compound; space group; case; theory; remark; result
hydroxylated monoclinic HfO2(-111), with 2.3 terminal OH and 2.3 bridging OH per nm²; -; "F atom (in F3S; bonded to S; F-S 1.59 Å; one of 2 alike) of reacted SF4 (split into F3S (on O) and F (on Hf)), coverage 0.76 per nm²"; r2SCAN on r2SCAN+rVV10 geometries; other products may be lower; "ground-state QTAIM charge of F -0.69 e; net Bader charge of the core-ionized fluorine atom, core-hole charge included 0.01 e; number of electrons gained by the adsorbate on core-hole formation from Bader analysis, which overestimates the charge transfer 0.25"
XeF2 on Si(100)-(2×1) bearing a NH2–H pair on every dimer in the same-side (non-alternating) arrangement along the row; -; molecularly adsorbed at 0.85 per nm²; rev-vdW-DF2//r2SCAN+rVV10; "not checked against measurements; at best metastable, as a reacted form is lower in r2SCAN+rVV10"; energy of adsorption, negative when adsorption is favorable -0.28 eV
alpha-Al2O3; -; Ga–C complex (Ga_Al–C_Al), charge +3, spin 1, about C1 symmetry, nucleus: Ga with 5 O at 1.84 to 2.11 Å, part of the defect, 3.36 Å from the atom with the most spin; r2SCAN on HSE06 geometries; -; "⁶⁹Ga quadrupole coupling constant 27.2 MHz; integrated spin magnetization in the atom's Voronoi volume 0.000 electrons"
amorphous Ga-Zn oxide (Ga:Zn = 1:5); -; "O atom (bonded to 4 Zn; 3.43 Å from the defect) at interstitial H (charge +1; as a hydroxyl; nearest metals Zn at 2.4 Å, Zn at 2.4 Å, Zn at 2.5 Å, Zn at 2.5 Å and Zn at 2.7 Å)"; HSE06 on r2SCAN geometries; "such values missed their lab check; a learned potential made the glass"; ¹⁷O quadrupolar coupling constant C_Q -2.77 MHz
reaction Hf(CH3O)(MeCp)2* → Hf(CH3O)(MeCp)* + (MeCp)* on Si-terminated HfSi(210) (axes b < c < a); -; -; optB88-vdW//rev-vdW-DF2; "the same calculation in rev-vdW-DF2 missed its lab check; DFT didn't follow the whole path"; forward barrier E_a,fwd, referenced to the adsorbed reactant 0.69 eV
freestanding (010)-oriented Hf0.5Zr0.5O2 thin film 6 cation layers thick, cut from the ferroelectric orthorhombic Pca2_1 phase; -; polar axis: c, ordering: alternate Hf/Zr planes, surface substitution: O → NH, count on each face: 2 per 27 Å² cell; LDA on r2SCAN+rVV10 geometries; "not checked against measurements; the bare film is only metastable"; E_sub per O replaced by NH (referenced to the clean slab, NH3 consumed, H2O formed, negative if favored) 0.755 eV
V; Im-3m; Cl_i diffusion; RPBE on rescaled r2SCAN geometries; "not checked against measurements; run without spin, though r2SCAN would give the crystal moments"; "migration barrier for 3D diffusion without ZPE correction 0.67 eV; 3D diffusion barrier with r2SCAN zero-point correction 0.64 eV"
amorphous phase of In-Ga-Zn-O with 1:3:2 cation stoichiometry; -; "O atom (of a hydroxyl; neighbours Zn at 2.03 Å (which has 4 O), In at 2.22 Å (5 O), Ga at 2.27 Å (5 O); H at 0.975 Å; 0.98 Å from the defect) at interstitial H (charge +1; as a hydroxyl; nearest metals Zn at 2.2 Å, Zn at 2.4 Å, In at 2.6 Å, Zn at 2.6 Å and Ga at 2.9 Å)"; r2SCAN ΔSCF; "a learned potential made the glass; without the cell's charged background, about 0.2 eV higher per unit of positive charge"; E_B(O 1s) − ⟨E_B(O 1s, defect-free film)⟩ 1.07 eV
pristine Mo(110); -; ordered monolayer of the thiol C11H25NS (R-SH → RS* + ½ H2, R = 11-aminoundecyl), packing density 4.09 molecules/nm², 2 per supercell; rev-vdW-DF2; -; "number of gauche torsions along the tails, N_g 0 per cell; mean number of surface anchoring bonds 3.5 per molecule; mean molecule–substrate sulfur–molybdenum bond distance 2.51 angstrom"
reaction AlH3(N(CH3)3)* → AlH2(N(CH3)3)* + H* on Ir(111) precovered with 2.5 Me-amd per nm²; -; 1.61 nm² cell, Me-amd: N,N'-dimethylacetamidinate; r2SCAN+rVV10//rev-vdW-DF2; the same calculation in rev-vdW-DF2 missed its lab check on clean surfaces' barriers; energy of the activated complex relative to the reactant in the gas phase -3.91 eV
cubic InP; F-43m; Mn substitutional on In, charge -1, spin 5/2, about Td symmetry, nucleus: In with 4 P at 2.55 to 2.56 Å, 8.35 Å from the atom with the most spin, mean of 12 alike; PBEsol on HSE06 geometries; the isotropic part lacks core polarization; "¹¹⁵In isotropic hyperfine constant 3.33 MHz; ¹¹⁵In anisotropic HF coupling A_aniso (A∥ = A_iso + 2A_aniso) 0.14 MHz"
reaction [Co(C3H2O4)(H2O)4]⁺(aq) ⇌ [Co(C3H2O4)(OH)(H2O)3](aq) + H⁺(aq); -; ligand, in any protonation state: malonate; ωB97M-V/SMD//B3LYP-D4 with 12 explicit outer waters plus a DLPNO-CCSD(T) correction found without them; "the same calculation in ωB97M-V/SMD missed its lab check; the method's mean absolute error on like measurements is 1.9 log units; a structure keeps a stray imaginary mode"; pKa value at 25 °C 5.9
2×1-reconstructed Si(001) surface with its top layer of Ge, otherwise clean; -; "reaction CH2* → CH* + H* (decomposition of an adsorbed fragment; the group's H moves to a surface Ge atom that is two bonds from its site) bridging the two atoms of one dimer (Ge and Ge), simulation cell of area 2.36 nm²"; r2SCAN+rVV10; its k-points omit Γ, so the gap may be too wide; "top of the slab's occupied states referenced to vacuum before the step -5.06 eV; slab ε_LUMO referenced to the vacuum level (before reaction) -4.35 eV"
γ-InSe (R3m) with Br on 6.25% of the Se sites (1.1×10²¹ cm⁻³); -; bulk layered crystal, periodic array of neutral dopants, site beside 3 In (in its layer's upper half, along z), at the undoped r2SCAN+rVV10 lattice, site symmetry 3m, no spin-orbit coupling; TASK on r2SCAN+rVV10 geometries; not checked against measurements; calculated undoped host band gap 1.485 eV
hexagonal GaN; -; N–Sc complex (N_i–Sc_Ga), most favourable atomic arrangement for each defect charge; HSE06 hybrid DFT; not checked against measurements; "defect relaxation volume in charge state +1 at E_F = E_VBM 17.4 Å³; V_rel (q = +1, E_F = CBM) 23.5 Å³; change in formation energy per unit tensile biaxial strain in the (001) plane for charge state +1 with the Fermi level at the valence band maximum -477 meV/%; minimum ∂E_form/∂ε over orientations, uniaxial tension along [100] with lateral relaxation, charge state +1, Fermi level at E_v -192 meV/%; max. dE_f/dε over orientations (uniaxial stress ∥ [100], tensile ε > 0, q = +1, E_F = E_VBM) -103 meV/%"
SiHCl2_ads → SiHCl_ads + Cl_ads on silicon-terminated tetragonal MoSi2(112); -; -; harmonic transition-state theory on r2SCAN+rVV10//rev-vdW-DF2; "the same calculation in rev-vdW-DF2 missed its lab check on barriers; no saddle, as the path falls straight to the products"; "log10 k_f(200 °C) in s⁻¹ 9.2; log10 k_f(300 °C) in s⁻¹ 9.7; log10 k_f(400 °C) in s⁻¹ 10.0; log₁₀(k_−1/s⁻¹), reverse step, per site with θ = 1 for each reacting adsorbate, T = 300 °C 5.8"